Relaxed structures from a DFT study of the As vacancy at the Ga core of the perfect 60° dislocation in GaAs (F-43m)

They can include metastable forms and reference structures, such as a clean host or a free molecule. Learned potentials proposed many of the starting structures, and made any amorphous part.

The defect in the dipole's cell (As287Ga288, charge -1), relaxed in r2SCAN:
575
Lattice="18.9511 -19.7375 -0.8986 22.6495 19.7375 0.508 0 0 16.0337" pbc="T T T"
As 24.869 -0.389 -0.203
Ga 27.101 0.544 -0.197
As 23.039 -3.684 0.018
Ga 18.338 -2.881 0.001
Ga 25.347 -2.827 0.026
Ga 23.19 -6.151 0.143
As 16.101 -3.758 0.084
As 20.63 -16.863 0.203
Ga 23.013 -16.027 0.202
As 23.185 -13.558 0.232
As 25.607 -10.268 0.231
Ga 20.927 -9.445 0.219
As 20.882 -6.982 0.162
As 27.96 -6.904 0.21
Ga 16.261 -6.202 0.219
As 30.337 -3.409 0.191
Ga 16.081 -16.04 0.262
As 16.264 -13.584 0.315
Ga 25.55 -12.761 0.251
Ga 18.569 -12.743 0.257
As 18.622 -10.284 0.261
Ga 27.953 -9.426 0.275
Ga 30.298 -5.966 0.278
Ga 14.045 -9.501 0.375
As 14.004 -7.073 0.382
Ga 11.644 -3.02 0.412
As 11.136 -0.645 0.382
As 11.758 -10.325 0.494
Ga 32.861 -2.712 0.483
Ga 9.474 -6.374 0.614
As 7.162 -7.056 0.72
As 9.47 -3.991 0.739
As 40.41 -0.438 0.656
As 33.419 -0.287 0.732
Ga 35.84 0.446 0.692
Ga 31.668 3.873 0.737
As 36.411 2.871 0.832
Ga 5.168 -2.862 0.871
Ga 34.396 6.994 0.932
Ga 1.183 0.437 1.042
As 32.083 6.277 1.01
As 5.704 -0.443 1.067
Ga 8.131 0.328 1.065
As 8.82 2.743 1.137
Ga 27.617 7.012 1.245
Ga 29.816 10.273 1.158
Ga 11.359 3.453 1.27
As 11.316 6.006 1.255
Ga 13.655 6.928 1.335
As 27.542 9.446 1.265
As 13.658 9.451 1.281
Ga 25.337 13.575 1.339
As 18.415 6.151 1.422
As 25.342 6.175 1.379
Ga 20.725 6.978 1.42
As 20.676 9.44 1.385
Ga 16.004 10.277 1.355
Ga 22.983 10.274 1.361
As 23.031 12.732 1.381
As 16.063 12.766 1.355
Ga 18.424 13.56 1.396
As 25.503 16.03 1.415
As 14.448 -0.545 1.549
As 16.265 2.836 1.475
As 23.271 2.865 1.534
Ga 18.573 3.685 1.512
Ga 25.532 3.727 1.478
As 18.615 16.023 1.452
Ga 20.989 16.861 1.46
Ga 16.679 0.385 1.676
As 21.373 -0.435 1.763
As 28.398 -0.173 1.814
Ga 23.633 0.423 1.754
As 19.525 -3.713 2.026
Ga 21.802 -2.876 1.99
As 26.649 -3.581 2.07
Ga 14.931 -2.934 2.07
Ga 28.997 -2.627 2.12
As 17.172 -16.886 2.244
Ga 19.515 -16.025 2.214
Ga 22.035 -12.728 2.235
As 22.097 -10.259 2.225
Ga 24.429 -9.432 2.223
As 17.42 -7.012 2.223
As 24.407 -6.949 2.162
Ga 19.699 -6.168 2.157
Ga 26.737 -6.079 2.187
Ga 30.031 1.648 2.237
As 19.703 -13.565 2.253
Ga 15.165 -12.725 2.327
As 29.119 -10.31 2.297
Ga 17.476 -9.459 2.267
As 31.475 -6.874 2.31
As 15.191 -10.292 2.364
Ga 12.862 -6.277 2.404
As 12.748 -3.861 2.393
Ga 10.622 -9.549 2.524
Ga 33.853 -6.105 2.452
As 34 -3.621 2.494
As 10.607 -7.144 2.588
Ga 36.436 -2.857 2.558
Ga 6.075 -6.215 2.748
As 36.933 -0.426 2.671
Ga 39.321 0.417 2.665
Ga 32.346 0.846 2.671
As 6.157 -3.782 2.849
Ga 8.459 -3.099 2.786
As 32.948 3.2 2.789
Ga 35.293 3.834 2.781
As 35.519 6.235 2.922
As 2.263 -0.421 3.037
Ga 30.976 7.053 3.047
As 9.046 -0.731 3.091
Ga 4.642 0.433 3.069
As 5.198 2.862 3.101
Ga 7.649 3.621 3.135
As 30.953 9.467 3.128
Ga 28.824 3.615 3.167
As 7.759 6.115 3.161
As 28.756 6.096 3.183
Ga 10.139 6.896 3.237
As 12.673 2.706 3.314
Ga 12.488 10.331 3.263
Ga 26.412 10.278 3.276
As 26.432 12.72 3.324
Ga 13.148 0.233 3.433
Ga 14.997 3.637 3.434
As 14.884 6.124 3.364
As 21.896 6.155 3.431
Ga 17.214 6.966 3.41
Ga 24.179 6.994 3.377
As 17.183 9.445 3.368
As 24.123 9.446 3.356
Ga 19.515 10.262 3.388
As 19.573 12.728 3.397
Ga 21.903 13.56 3.393
Ga 24.431 16.881 3.433
As 19.79 2.859 3.54
As 26.563 2.907 3.54
Ga 22.074 3.699 3.519
As 22.095 16.018 3.453
As 17.904 -0.444 3.728
Ga 20.167 0.41 3.727
Ga 27.015 0.492 3.721
As 24.806 -0.447 3.806
As 23.017 -3.713 4.024
Ga 18.338 -2.88 4.008
Ga 25.322 -2.868 4.03
Ga 23.179 -6.172 4.149
As 16.101 -3.754 4.092
As 20.631 -16.865 4.205
Ga 16.036 -16.041 4.23
Ga 23.014 -16.026 4.207
As 23.185 -13.557 4.238
As 25.607 -10.267 4.237
Ga 20.92 -9.455 4.225
As 20.872 -6.995 4.168
As 27.96 -6.902 4.215
Ga 16.265 -6.196 4.227
As 30.336 -3.406 4.195
As 16.253 -13.587 4.315
Ga 25.55 -12.761 4.257
Ga 18.562 -12.748 4.261
As 18.615 -10.291 4.266
Ga 27.953 -9.425 4.278
Ga 30.299 -5.964 4.278
Ga 14.06 -9.484 4.385
As 14.009 -7.061 4.392
Ga 11.643 -3.026 4.418
As 11.136 -0.65 4.39
As 11.776 -10.292 4.511
Ga 32.854 -2.684 4.477
Ga 9.471 -6.383 4.619
As 33.377 -0.238 4.637
As 7.161 -7.072 4.722
As 9.469 -3.997 4.745
As 40.411 -0.439 4.655
Ga 35.814 0.462 4.653
As 36.341 2.891 4.762
Ga 5.168 -2.862 4.878
Ga 1.184 0.434 5.045
Ga 32.077 3.961 4.968
Ga 34.422 7.04 4.957
As 5.704 -0.443 5.075
Ga 8.132 0.329 5.073
As 8.822 2.744 5.145
As 32.113 6.353 5.054
Ga 27.602 6.976 5.197
As 27.539 9.421 5.244
Ga 29.814 10.253 5.154
As 29.847 3.131 5.311
Ga 11.363 3.454 5.279
As 11.318 6.006 5.263
Ga 13.657 6.928 5.343
As 13.66 9.451 5.288
Ga 25.338 13.575 5.343
As 18.415 6.151 5.43
As 25.32 6.178 5.386
Ga 20.724 6.977 5.429
As 20.676 9.439 5.393
Ga 16.006 10.276 5.362
Ga 22.983 10.273 5.365
As 23.031 12.731 5.388
As 16.064 12.765 5.358
Ga 18.426 13.559 5.403
As 25.504 16.029 5.421
As 16.265 2.836 5.484
Ga 18.572 3.685 5.52
Ga 25.427 3.739 5.508
As 18.615 16.023 5.454
Ga 20.99 16.859 5.465
As 14.448 -0.541 5.558
As 23.198 2.853 5.567
Ga 16.68 0.385 5.685
As 21.362 -0.445 5.776
As 28.261 -0.352 5.802
Ga 23.619 0.415 5.767
As 19.52 -3.719 6.034
Ga 21.797 -2.885 5.999
As 26.606 -3.654 6.078
Ga 14.933 -2.929 6.079
Ga 28.949 -2.748 6.136
As 17.15 -16.88 6.22
Ga 19.5 -16.028 6.205
Ga 22.029 -12.737 6.241
As 22.088 -10.271 6.232
Ga 24.419 -9.452 6.232
As 17.418 -7.016 6.231
As 24.388 -6.977 6.17
Ga 19.697 -6.174 6.165
Ga 26.715 -6.13 6.197
Ga 30.243 0.917 6.156
As 19.697 -13.569 6.257
Ga 15.169 -12.733 6.339
As 29.118 -10.309 6.303
Ga 17.477 -9.463 6.276
As 31.475 -6.873 6.313
As 15.194 -10.298 6.373
Ga 12.869 -6.266 6.414
Ga 33.852 -6.1 6.449
As 12.75 -3.852 6.403
Ga 10.635 -9.523 6.539
As 34.006 -3.61 6.481
As 10.612 -7.124 6.6
Ga 36.44 -2.848 6.557
As 36.925 -0.412 6.64
Ga 39.316 0.422 6.655
Ga 6.077 -6.221 6.751
Ga 8.461 -3.101 6.792
Ga 32.559 0.714 6.782
Ga 35.435 3.785 6.842
As 6.159 -3.786 6.854
As 33.151 3.078 6.932
As 35.529 6.208 6.934
As 2.262 -0.422 7.043
As 9.047 -0.73 7.098
Ga 4.64 0.434 7.075
As 5.195 2.863 7.107
Ga 7.648 3.621 7.142
Ga 30.993 7.111 7.088
As 30.963 9.514 7.146
As 7.757 6.115 7.168
Ga 10.139 6.897 7.244
As 12.679 2.709 7.325
Ga 28.73 3.923 7.302
As 28.711 6.321 7.253
Ga 12.489 10.331 7.269
Ga 26.412 10.269 7.267
As 26.434 12.714 7.323
Ga 13.15 0.236 7.442
Ga 15.006 3.639 7.448
As 14.887 6.125 7.374
As 21.894 6.156 7.443
Ga 17.219 6.965 7.422
Ga 24.175 7.002 7.393
As 17.186 9.444 7.377
As 24.12 9.45 7.366
Ga 19.518 10.26 7.398
As 19.575 12.727 7.405
Ga 21.905 13.558 7.402
Ga 24.431 16.879 7.441
As 26.58 2.909 7.516
As 22.095 16.018 7.46
As 19.768 2.855 7.562
Ga 22.04 3.699 7.552
As 17.9 -0.446 7.739
Ga 20.162 0.407 7.74
As 24.821 -0.436 7.814
Ga 27.044 0.49 7.764
As 23.015 -3.711 8.034
Ga 18.337 -2.881 8.017
Ga 25.322 -2.871 8.038
As 16.1 -3.754 8.101
As 20.618 -16.863 8.205
Ga 23.005 -16.029 8.211
As 23.181 -13.561 8.246
As 25.604 -10.274 8.247
Ga 20.923 -9.454 8.235
As 20.872 -6.994 8.178
As 27.958 -6.917 8.225
Ga 16.266 -6.195 8.236
Ga 23.179 -6.173 8.159
As 30.337 -3.43 8.207
Ga 16.112 -16.04 8.26
As 16.269 -13.584 8.328
Ga 25.548 -12.766 8.266
Ga 18.571 -12.744 8.272
As 18.62 -10.288 8.276
Ga 27.952 -9.435 8.289
Ga 30.301 -5.983 8.29
Ga 14.066 -9.483 8.394
As 14.011 -7.059 8.4
Ga 11.646 -3.018 8.429
As 11.137 -0.643 8.399
As 11.784 -10.292 8.518
Ga 32.882 -2.74 8.495
Ga 9.475 -6.37 8.632
As 7.163 -7.052 8.736
As 40.405 -0.432 8.653
As 33.522 -0.328 8.725
Ga 35.918 0.439 8.688
As 9.472 -3.987 8.757
As 36.457 2.864 8.819
Ga 5.168 -2.861 8.882
Ga 1.18 0.436 9.048
Ga 32.137 3.963 8.979
Ga 34.441 7.038 8.962
As 5.702 -0.442 9.081
Ga 8.13 0.329 9.079
As 32.131 6.353 9.064
As 8.819 2.744 9.152
As 29.905 3.122 9.241
Ga 29.818 10.276 9.175
Ga 11.361 3.455 9.286
As 11.317 6.007 9.271
Ga 27.561 7.087 9.271
As 13.659 9.451 9.295
As 27.524 9.502 9.281
Ga 25.341 13.567 9.35
As 18.42 6.153 9.445
As 25.32 6.182 9.4
Ga 13.656 6.929 9.351
Ga 20.731 6.977 9.446
As 20.68 9.44 9.406
Ga 16.006 10.279 9.367
Ga 22.988 10.273 9.382
As 23.032 12.731 9.399
As 16.063 12.769 9.361
Ga 18.425 13.563 9.408
As 25.504 16.025 9.428
As 16.274 2.84 9.505
Ga 25.449 3.736 9.516
As 18.615 16.03 9.456
Ga 20.99 16.865 9.47
As 14.451 -0.538 9.568
As 23.217 2.856 9.576
Ga 18.585 3.687 9.552
Ga 16.683 0.389 9.698
As 21.367 -0.441 9.785
As 28.273 -0.357 9.823
Ga 23.626 0.416 9.779
As 19.521 -3.716 10.044
Ga 21.797 -2.882 10.009
As 26.606 -3.655 10.086
Ga 14.936 -2.926 10.088
Ga 28.952 -2.765 10.143
Ga 30.275 0.897 10.094
Ga 19.522 -16.027 10.228
As 22.089 -10.269 10.242
Ga 24.42 -9.452 10.241
As 17.421 -7.014 10.24
As 24.388 -6.976 10.18
Ga 19.698 -6.171 10.175
Ga 26.716 -6.133 10.206
As 17.187 -16.885 10.258
As 19.703 -13.568 10.27
Ga 15.177 -12.732 10.349
Ga 22.032 -12.736 10.252
As 29.117 -10.315 10.313
Ga 17.481 -9.461 10.286
As 31.476 -6.884 10.326
As 15.199 -10.296 10.382
Ga 12.872 -6.263 10.423
As 12.753 -3.849 10.412
Ga 10.641 -9.521 10.546
Ga 33.856 -6.123 10.466
As 34.017 -3.642 10.507
As 10.616 -7.122 10.607
Ga 36.452 -2.864 10.574
As 36.975 -0.434 10.684
Ga 39.349 0.418 10.68
Ga 6.074 -6.204 10.762
Ga 8.46 -3.094 10.803
Ga 32.588 0.716 10.765
Ga 35.474 3.785 10.849
As 6.157 -3.773 10.864
As 33.194 3.072 10.932
As 35.539 6.209 10.943
As 9.046 -0.725 11.107
As 2.255 -0.42 11.051
Ga 4.636 0.432 11.083
As 5.189 2.862 11.114
Ga 7.643 3.619 11.15
Ga 31.01 7.107 11.103
As 7.755 6.112 11.177
As 28.725 6.322 11.249
As 30.97 9.512 11.154
As 12.673 2.71 11.332
Ga 28.774 3.919 11.256
Ga 10.137 6.893 11.253
Ga 12.488 10.324 11.279
Ga 26.406 10.293 11.315
As 26.431 12.732 11.348
Ga 13.149 0.238 11.45
As 14.885 6.128 11.382
Ga 17.216 6.971 11.43
Ga 24.187 6.994 11.417
As 17.183 9.45 11.384
As 24.125 9.446 11.384
Ga 19.516 10.266 11.406
As 19.572 12.734 11.413
Ga 21.904 13.564 11.41
Ga 24.431 16.879 11.448
As 26.624 2.913 11.522
Ga 14.997 3.64 11.456
As 21.906 6.155 11.463
As 22.092 16.024 11.468
As 19.821 2.867 11.589
Ga 22.117 3.702 11.598
As 17.911 -0.438 11.748
As 24.83 -0.431 11.822
Ga 20.176 0.415 11.754
Ga 27.056 0.492 11.787
As 23.019 -3.705 12.043
Ga 18.343 -2.874 12.028
Ga 25.326 -2.865 12.049
As 16.106 -3.75 12.11
As 20.629 -16.864 12.227
Ga 23.012 -16.029 12.226
Ga 20.924 -9.452 12.245
As 20.874 -6.991 12.187
As 27.958 -6.915 12.235
Ga 16.27 -6.192 12.245
Ga 23.181 -6.168 12.168
As 30.338 -3.432 12.216
Ga 16.107 -16.041 12.28
As 16.27 -13.585 12.34
As 23.184 -13.56 12.256
Ga 25.549 -12.765 12.276
Ga 18.573 -12.744 12.282
As 18.62 -10.287 12.286
As 25.605 -10.273 12.256
Ga 27.952 -9.434 12.299
Ga 30.301 -5.984 12.3
Ga 14.068 -9.482 12.401
As 14.014 -7.058 12.409
Ga 11.645 -3.016 12.437
As 11.136 -0.641 12.408
As 11.787 -10.293 12.524
Ga 32.882 -2.742 12.503
Ga 9.476 -6.369 12.638
As 7.162 -7.043 12.74
As 40.412 -0.435 12.684
As 33.516 -0.331 12.724
Ga 35.914 0.439 12.698
As 9.472 -3.985 12.764
As 36.447 2.864 12.846
Ga 5.166 -2.859 12.896
Ga 32.165 3.931 12.967
Ga 34.432 7.036 12.966
As 5.7 -0.44 13.091
Ga 8.128 0.33 13.09
Ga 1.185 0.435 13.067
As 32.131 6.336 13.079
As 8.816 2.744 13.161
As 29.925 3.131 13.215
Ga 29.817 10.289 13.174
Ga 11.358 3.454 13.295
As 11.315 6.007 13.28
Ga 27.602 7.041 13.297
As 13.658 9.451 13.307
As 27.542 9.471 13.3
As 18.417 6.154 13.45
As 25.351 6.176 13.421
Ga 13.654 6.928 13.361
As 20.676 9.444 13.412
Ga 16.005 10.276 13.381
Ga 22.983 10.277 13.39
As 23.03 12.735 13.407
As 16.064 12.764 13.38
Ga 18.425 13.56 13.422
Ga 25.336 13.579 13.369
As 25.501 16.034 13.441
As 16.267 2.839 13.504
Ga 18.575 3.687 13.545
Ga 20.727 6.981 13.454
As 18.618 16.025 13.478
Ga 20.992 16.864 13.485
As 14.45 -0.538 13.574
As 23.355 2.884 13.627
Ga 25.647 3.743 13.616
Ga 16.681 0.389 13.703
As 21.39 -0.423 13.794
As 28.268 -0.349 13.839
Ga 23.654 0.435 13.796
Ga 21.809 -2.867 14.02
Ga 30.278 0.904 14.035
As 19.531 -3.707 14.053
As 26.61 -3.646 14.096
Ga 14.936 -2.925 14.096
Ga 28.954 -2.75 14.147
Ga 19.516 -16.028 14.242
Ga 24.421 -9.447 14.25
As 17.423 -7.011 14.25
As 24.391 -6.971 14.189
Ga 19.702 -6.164 14.184
Ga 26.717 -6.124 14.215
As 17.175 -16.884 14.279
As 19.703 -13.567 14.28
Ga 22.033 -12.734 14.261
As 22.091 -10.267 14.251
As 29.118 -10.31 14.324
Ga 17.48 -9.459 14.296
As 31.475 -6.874 14.34
Ga 15.171 -12.733 14.358
As 15.195 -10.298 14.392
Ga 12.874 -6.26 14.43
As 12.753 -3.847 14.42
Ga 10.647 -9.511 14.549
Ga 33.854 -6.111 14.48
As 34.01 -3.627 14.526
As 10.62 -7.115 14.615
Ga 36.443 -2.856 14.587
As 36.939 -0.423 14.714
Ga 39.326 0.419 14.699
Ga 6.075 -6.213 14.774
Ga 8.46 -3.098 14.812
Ga 32.569 0.718 14.754
As 6.157 -3.78 14.874
Ga 35.44 3.786 14.873
As 35.532 6.206 14.947
As 33.157 3.067 14.961
As 9.046 -0.729 15.116
As 2.262 -0.419 15.066
Ga 4.641 0.434 15.096
As 5.195 2.863 15.127
Ga 30.997 7.164 15.101
Ga 7.647 3.621 15.161
As 7.757 6.115 15.187
As 30.974 9.553 15.153
As 12.672 2.708 15.339
As 28.777 6.244 15.266
Ga 10.138 6.896 15.263
Ga 12.488 10.331 15.29
Ga 26.412 10.28 15.317
As 14.883 6.125 15.39
Ga 17.214 6.968 15.437
Ga 24.187 6.998 15.419
As 17.183 9.446 15.395
As 24.123 9.448 15.385
Ga 19.514 10.264 15.415
As 19.573 12.73 15.424
As 26.432 12.722 15.355
Ga 21.903 13.562 15.42
Ga 13.148 0.235 15.457
Ga 14.996 3.638 15.461
Ga 29.326 3.849 15.547
As 21.902 6.155 15.461
As 22.094 16.02 15.48
Ga 24.43 16.883 15.461
As 19.796 2.861 15.571
As 26.958 2.989 15.64
Ga 22.081 3.697 15.562
As 17.905 -0.444 15.753
Ga 20.168 0.412 15.754
